Simulation summary

| formula | space group | system | method | shortest S–C bond length, q = -1 [Å] | off-center distance of the S dopant, charge state -1 [Å] |
|---|---|---|---|---|---|
| C | Fd-3m | S on C's site | r²SCAN | 1.69 | 0.29 |